{"compound": "Zr4RuPd", "space_group": "P4/mmm", "method": "DFT-r2SCAN", "nearest neighbours (Zr–Ru) [Å]": 2.83, "nearest neighbours (Zr–Pd) [Å]": 2.89}
{"compound": "C4H8N2NiO6", "space_group": "P21/c", "method": "r2SCAN+U+rVV10", "nearest neighbours (N–H) [Å]": 1.02, "nearest neighbours (H–C) [Å]": 1.10, "nearest neighbours (C–O) [Å]": 1.25, "nearest neighbours (Ni–O) [Å]": 2.04}